Q: What does PBE+D3 give for a neutral Zn vacancy in MgZnO$_{2}$ (space group P3m1) (calculated in a cell of 36 atoms)?
A: The net spin magnetisation per cell is 2 μ_B and the maximum atom-resolved spin moment is 0.306 μ_B.

Q: What does rVV10 give for AlB$_{3}$P$_{4}$ (space group C2/m)?
A: The N(E) within ~0.4 eV of E$_{F}$ is 0.089 states/eV per atom.

Q: What does PBE+D3(BJ) give for a freestanding sheet of Zr$_{3}$TiSe$_{8}$ (space group Pmm2) (1-layer) (remark: doubtful)?
A: The VBM depth below vacuum is 5.72 eV.

Task: estimate the DFT-PBEsol result for a (10-10)-oriented surface of wurtzite magnesium telluride (thickness t = 11.9 Å).
Answer: electron affinity (EA) 3.45 eV

Task: estimate the DFT-PBE result for antifluorite dirubidium selenide.
Answer: calculated minimum direct band gap 2.091 eV

Task: estimate the vdW-DF-cx result for a freestanding sheet of BiSbBr$_{6}$ (space group C2) (2 ML).
Answer: electron affinity (EA) 4.34 eV

Task: estimate the RPBE result for Ba$_{4}$AlFeNb$_{2}$O$_{12}$ (space group Amm2) (remark: doubtful: it includes the strain energy of another functional's geometry).
Answer: formation energy per atom -2.48 eV per atom

Q: What does HSEsol give for a freestanding sheet of Sb$_{2}$OTe$_{2}$ (space group C2/m) (2 ML)?
A: The calculated band gap is 0.78 eV.

Task: estimate the DFT-r2SCAN result for a (001)-oriented surface of palladium diarsenide (space group Pa-3) (thickness t = 12.0 Å).
Answer: average distance from each atom to its closest neighbor 2.438 Å, slab thickness between the outermost nuclei 10.17 Å and min. internuclear distance 2.421 Å

Q: What does MACE-MPA-0 (machine-learned potential) give for a neutral Ni vacancy in Ti$_{2}$MoNi (space group Fm-3m) (pure-element reservoirs, 32-atom supercell)?
A: The E$_{f}$ is 2.74 eV.

Task: estimate the SevenNet-0 (machine-learned potential) result for a Si-on-Ga substitution in In$_{2}$GaAlAs$_{4}$ (space group R3m) (1 out of 4).
Answer: ΔE$_{sub}$ 0.75 eV

Q: What does optB88-vdW give for HfZr$_{3}$CN$_{3}$ (space group Amm2)?
A: The N(E) within ~0.4 eV of E$_{F}$ is 0.278 states/eV per atom and the enthalpy of mixing ΔH$_{mix}$ from the Cmmm end members HfZr$_{3}$N$_{4}$ and HfZr$_{3}$C$_{4}$ is -35.82 meV per atom.

Q: What does DFT-PBEsol give for the (11-20) surface of Hg2SSe (space group P3m1) (4.3 Å film)?
A: The VBM depth below vacuum is 5.54 eV.

Q: What does vdW-DF-cx give for a (001)-oriented surface of NaCl-type lutetium monobismuthide (thickness t = 15.3 Å)?
A: The surface formation energy is 0.74 J/m2.

Q: What does r²SCAN+rVV10 give for a P-on-O substitution (site 2 of 3) in molybdic anhydride-II (space group P2$_{1}$/m) (1 out of 24) (remark: doubtful: the moment doesn't fit the electron count, so bands are partly filled on this k-mesh)?
A: The net spin magnetisation per cell is 0.778 μ_B and the maximum atom-resolved spin moment is 0.073 μ_B.

Task: estimate the DFT-PBE result for a (10-10)-oriented surface of TaSiC$_{2}$ (space group P6$_{3}$mc) (thickness t = 13.9 Å) (remark: doubtful: it includes the strain energy of another functional's geometry).
Answer: surface formation energy 1.46 J/m2

Task: estimate the AM05 result for a freestanding sheet of WZrSe$_{4}$.
Answer: WF 5.44 eV

Q: What does DFT-PBEsol give for the (001) surface of ZrTiO4 (space group P21) (15.2 Å film)?
A: The average distance from each atom to its closest neighbor is 1.969 Å, the slab thickness between the outermost nuclei is 14.37 Å and the min. internuclear distance is 1.874 Å.

Task: estimate the DFT (LDA) result for a freestanding sheet of CrMnP$_{2}$S$_{6}$ (space group C2) (2 ML).
Answer: WF 4.51 eV

Task: estimate the DFT-r2SCAN result for the (111) surface of Pd3Li (space group Pm-3m) (6.7 Å film) (remark: doubtful: it includes the strain energy of another functional's geometry).
Answer: surface formation energy 1.32 J/m2

Task: estimate the PBE+D3(BJ) result for AlGa$_{3}$Te$_{2}$Se$_{2}$ (space group P3m1).
Answer: K$_{0}$ 29 GPa

Q: What does DFT (LDA) give for a Br-on-Se substitution in 2H-tungsten(IV) selenide (biaxial ε$_{∥}$ = +1% on (0001), 6.25% Br)?
A: The calculated width of the largest electronic gap close to E$_{F}$ is 0.574 eV and the calculated energy gap between occupied and unoccupied states is 0.000 eV.
As measured, undoped WSe2 (2H, P63/mmc) has a band gap of 1.2 eV (bulk, indirect).

Task: estimate the DFT-PBEsol result for a (001) surface slab of HfTa$_{2}$Si$_{6}$ (~13 Å thick ({0001} of the parent hexagonal lattice), outermost Si replaced by Pt).
Answer: N(E) within ~0.2 eV of E$_{F}$ 0.571 states/eV per atom

Q: What does DFT-r2SCAN give for a neutral Nb vacancy (site 1 of 2) in Ta$_{2}$Nb$_{3}$N$_{5}$ (space group P-6m2) (calculated in a cell of 40 atoms)?
A: The N(E) within ~0.4 eV of E$_{F}$ is 0.199 states/eV per atom.